Computed values

compound, symmetry, case, method, volume per atom [Å³ per atom]
LaZn2GaAs, P4/nmm, -, PET-OMat-S (machine-learned potential), 21
In7GaTe4Se4, "Pm, No. 6", under uniaxial strain of -1% in the [100] direction, MACE-MPA-0+D3(BJ) (machine-learned potential), 32